First-principles data

[RPBE//r2SCAN+rVV10] clean strained-Si (001) surface (2×1, −1.5% in-plane strain), reaction Sb (second layer) + Si (top layer) → Sb (top layer) + Si (second layer) (direct exchange between the top two layers; the two bonded atoms swap places directly, with no adatom or vacancy to help), in-plane supercell area 2.29 nm² (remark: not checked against measurements): activation barrier = 0.52 eV, reverse barrier = 1.75 eV
[PBE0-D3(BJ)//ωB97X-D3(BJ)] gas-phase electron-impact dissociative ionization PdOF + e⁻ → O⁺ + PdF + 2e⁻ (remark: not checked against measurements): thermochemical threshold energy at 0 K = 16.68 eV
[LAK + Landauer transport] Cl at the Σ7 (321)[-111] symmetric tilt grain boundary in bcc Mo, interstitial, 1.08 solute atoms per nm² (remark: the same calculation in r2SCAN missed its lab check on pure metals' clean boundaries; may not be converged): specific resistance added to the clean boundary's = 0.064 fΩ m², specific resistance = 0.866 fΩ m², mean electron reflection probability = 49.8 %, Landauer conductance per area = 0.5752 ×10¹⁵ S/m²
[r²SCAN] interstitial H near the interfaces of the Hf₀.₅Zr₀.₅O₂/SiO₂ stack on Si(001), 1.4 Å into the amorphous Hf0.5Zr0.5O2 from interface 3, the second interface of SiO2 with Hf0.5Zr0.5O2, bonded to 1 O at charge +1, bonded to 1 Hf + 1 Zr at charge -1, Fermi level at the VBM of Si, against H2 molecules (remark: one site in one model; not converged with the cell's size; not checked against measurements): formation energy (charge -1) = 0.35 eV